First-principles data

SevenNet-l3i5 (machine-learned potential) run on LiCu3 (#166) finished: bulk modulus B = 104 GPa
PBEsol run on RuIr2Co (#8), (0 1 0) surface plane, 6.7 Å slab finished: calculated E_gap = 0.0 eV
r2SCAN run on SrCaSn6 (#166), (0001) surface plane, 10.9 Å slab finished: D(E) averaged from about 0.2 eV below to about 0.2 eV above EF = 0.406 states/eV per atom
r2SCAN run on KIrS2 (P-3m1), (11-20) surface, 7.3 Å film finished: electron affinity χ = 2.9 eV
PBEsol run on TiCo2Al3 (#123) finished: D(E) averaged from about 0.4 eV below to about 0.4 eV above EF = 0.609 states/eV per atom
SOGGA11 run on Mg2BiN (#166), neutral Mg_{Bi}, 28 atoms per supercell finished: D(E) averaged from about 0.4 eV below to about 0.4 eV above EF = 0.152 states/eV per atom
LDA run on Zr2Nb2CN (#99) finished: D(E) averaged from about 0.4 eV below to about 0.4 eV above EF = 0.751 states/eV per atom
PBEsol run on GeSiC2 (#40), (1 0 0) surface plane, 5.3 Å slab finished: surface energy γ = 0.7 J/m²
rVV10 run on Zr4S7Se (#8), two-dimensional structure, 1-layer finished: formation energy = -1.6 eV/atom
r2SCAN+rVV10 run on K2PbSeTe (#2), Au_{Pb}, substituted fraction x = 1/6 finished: net magnetic moment of the simulation cell (spin only) = 1 Bohr magnetons, largest local magnetic moment (spin contribution) = 0.164 Bohr magnetons
PBE0 run on ZrSOI2 (#2) finished: calculated E_gap = 3.7 eV
HSE06 run on SrReF6 (#225) finished: cell volume per atom = 21 A^3/atom